DFT results

cubic HfNb3Rh12 (Im-3m)
functional: DFT (r2SCAN)
volume per atom: 14.6 Å³/atom

monoclinic In4Ga2P5As (Pm), V_In^0 defect (site 1 of 4), 24-atom cell
functional: PBEsol+D3(BJ)
remark: doubtful: the moment doesn't fit the electron count, so bands are partly filled on this k-mesh
net μ_spin per cell: 0.802 μB
maximum local spin moment: 0.201 μB

NbRu2Al (P4/mmm), (110) surface, 8.7 Å film
functional: DFT-PBEsol
density of states N(E) averaged over approximately EF ± 0.2 eV: 0.551 states/eV per atom

Ca2PdAu3In2 (P3m1), Na substituting for Ca (14-fold site), 1 in 8
functional: hybrid DFT (HSE06)
density of states N(E) averaged over approximately EF ± 0.4 eV: 0.381 states/eV per atom

Zr8C3N2 (C2/m), (110) surface, 11.1 Å film
functional: hybrid DFT (HSE06)
density of states N(E) averaged over approximately EF ± 0.2 eV: 0.478 states/eV per atom

rhombohedral CdAt2 (R-3m)
functional: rVV10
C13: 12.42 GPa
C33: 28.02 GPa
C44: 5.83 GPa
isotropic Poisson ratio (VRH): 0.323

cubic Rb2OsF6 (Fm-3m), V_Os^0 defect, 36-atom cell
functional: DFT (r2SCAN)
density of states N(E) averaged over approximately EF ± 0.4 eV: 0.280 states/eV per atom
spin polarization near the Fermi level: 81.44 %
net μ_spin per cell: 8 μB
maximum local spin moment: 1.664 μB

orthorhombic Al3PAsSb (C222_1), Ga_Al defect (next to 2 P and 2 Sb), 1 in 12
functional: DFT (r2SCAN)
unit cell dimension a: 5.786 Å
b: 17.21 Å
cell length c: 5.774 Å
⟨d⟩ from the doped site to its 4 NNs: 2.511 Å
relative change in mean atomic volume: -0.144 %

trigonal TaCrN (P31m), C_N defect (site 2 of 2), 1 in 9
functional: DFT-PBEsol
density of states N(E) averaged over approximately EF ± 0.4 eV: 0.694 states/eV per atom

tetragonal CaMgLa2 (110) surface (P4mm), 7.8 Å film
functional: hybrid DFT (HSE06)
calculated electronic band gap: 0.00 eV

orthorhombic Pd5Au2Ag (Pbam), V_Pd^0 defect (site 3 of 3), 32-atom cell
functional: DFT (r2SCAN)
avg. 1NN radial relaxation around the defect (+ outward, − inward): -0.032 Å
largest displacement magnitude among host-lattice atoms: 0.090 Å

RuRhPtAl3 (Amm2), neutral Al vacancy (next to 6 Al, 2 Pt, 4 Rh and 2 Ru), 24-atom cell
functional: HISS
density of states N(E) averaged over approximately EF ± 0.4 eV: 0.144 states/eV per atom

triclinic Cu3Nb2O8 (P-1), Ba_Nb defect, 1 in 4
functional: r²SCAN+D3(BJ)
remark: not the ground state
net μ_spin per cell: 3 μB
maximum local spin moment: 0.712 μB

trigonal ScNi2B (P3_212), Fe_Ni defect, 1 in 18
functional: DFT (r2SCAN)
substitution energy: 1.28 eV

tetragonal La2Pt2In (100) surface (P4/mbm), 11.8 Å film
functional: MS0
E_vac − EF: 2.62 eV

cubic AgAuPdSn (F-43m)
functional: DFT (r2SCAN)
density of states N(E) averaged over approximately EF ± 0.2 eV: 0.335 states/eV per atom
Fermi-surface average of vF: 9.989 10⁵ m/s

orthorhombic Sc4InGaN6 (Pmm2), V_N^0 defect (site 5 of 6), 24-atom cell, from the pure elements
functional: PET-OMat-S (machine-learned potential)
E_f: 2.82 eV

tetragonal La4InTe3 (100) surface (I4/mmm), 9.6 Å film
functional: hybrid DFT (HSE06)
density of states N(E) averaged over approximately EF ± 0.2 eV: 0.368 states/eV per atom

cubic TaCoCuAl (110) surface (F-43m), 6.3 Å film
functional: optB86b-vdW
calculated electronic band gap: 0.00 eV

K2SiH6 (Fm-3m), neutral Si vacancy, 36-atom cell, from the pure elements
functional: DFT-PBEsol
E_f: 1.74 eV

orthorhombic PtAu5 (010) surface (Cmmm), 11.9 Å film
functional: PET-OMat-S (machine-learned potential)
surface energy σ: 0.93 J/m²

PdNi3 (R-3m)
functional: DFT-PBEsol
volume per atom: 11.6 Å³/atom

orthorhombic scandium(III) sulfide (Fddd), Ta_Sc defect (site 2 of 2), 6.25% Ta
functional: hybrid DFT (HSE06)
calculated maximum gap around the Fermi energy: 1.403 eV
calculated energy of the lowest unoccupied state relative to the highest occupied state: 0.000 eV
experiment: undoped Sc2S3 (Fddd): band gap 2.8 eV

AuAg3In8 (Pm-3m)
functional: DFT (r2SCAN)
unit cell dimension a: 6.599 Å
ρ_calc: 8.317 g/cc
mean distance to the closest neighbouring atom: 2.854 Å
shortest nearest-neighbor distance: 2.852 Å

Ca3Ag2 (P4/mbm), (100) surface, 4.0 Å film
functional: DFT-PBEsol
remark: doubtful
density of states N(E) averaged over approximately EF ± 0.2 eV: 0.924 states/eV per atom

tetragonal Sc2PdAg (P4/mmm)
functional: DFT-PBEsol
Debye characteristic temperature from elastic data: 274.6 K

cubic AgIn3 (Pm-3m), Mg_In defect (10-fold site), 1 in 18
functional: DFT (r2SCAN)
substitution energy: -0.20 eV

monoclinic zinc tungstate (P2/c)
functional: HISS
calculated maximum gap around the Fermi energy: 5.337 eV
calculated energy of the lowest unoccupied state relative to the highest occupied state: 5.337 eV

tetragonal Co2PtNi (P4/mmm), O_i^0 defect, 32-atom cell
functional: DFT (r2SCAN)
density of states N(E) averaged over approximately EF ± 0.4 eV: 0.764 states/eV per atom
spin polarization near the Fermi level: -66.35 %
net μ_spin per cell: 42.02 μB
maximum local spin moment: 2.150 μB

Ti10Al3Sb3 (P-62m), Sn substituting for Sb, 1 in 6
functional: DFT-PBEsol
density of states N(E) averaged over approximately EF ± 0.4 eV: 0.873 states/eV per atom

rhombohedral Sn3Ge11 (R3m), Al_Sn defect (site 2 of 3), 1 in 9
functional: DFT (r2SCAN)
unit cell dimension a: 4.132 Å
cell length c: 71.37 Å
⟨d⟩ from the doped site to its 4 NNs: 2.460 Å
relative change in mean atomic volume: -1.153 %

hexagonal Ni3GeSi (11-20) surface (P-6m2), 11.4 Å film
functional: vdW-DF
E_vac − EF: 4.65 eV